1. Ti2InC (P63/mmc), Cd-on-In substitution, 1 in 8: PW91 density of electronic states g(E) within roughly 0.4 eV on either side of the Fermi level 0.425 states/eV per atom
2. Sr2Co2O5 (P4/mmm), N-on-O substitution (site 2 of 2), 10% N: WC density of electronic states g(E) within roughly 0.4 eV on either side of the Fermi level 0.575 states/eV per atom, DOS spin polarization near EF -52.32 %, net spin magnetisation per cell 10.43 μ_B, largest local magnetic moment (spin contribution) 2.018 μ_B
3. Ti2AlC MAX phase (P63/mmc), neutral Al monovacancy, 32-atom cell: AM05 density of electronic states g(E) within roughly 0.4 eV on either side of the Fermi level 0.520 states/eV per atom
4. Ti3PdSi4 (Pm): optB88-vdW density of electronic states g(E) within roughly 0.4 eV on either side of the Fermi level 0.599 states/eV per atom
5. delta-TiH2 (Fm-3m), neutral H vacancy, 48-atom cell: DFT-PBE density of electronic states g(E) within roughly 0.4 eV on either side of the Fermi level 0.463 states/eV per atom
6. W2MoReS8 (Pmm2), neutral native Mo interstitial, 24-atom cell: GFN1-xTB (tight binding) density of electronic states g(E) within roughly 0.4 eV on either side of the Fermi level 0.368 states/eV per atom
7. diamond-cubic Ge: MS2 density of electronic states g(E) within roughly 0.4 eV on either side of the Fermi level 0.017 states/eV per atom
8. C2As2Te (P-3m1), I substituting for Te, 1 in 7: PBE+D3(BJ) density of electronic states g(E) within roughly 0.4 eV on either side of the Fermi level 0.248 states/eV per atom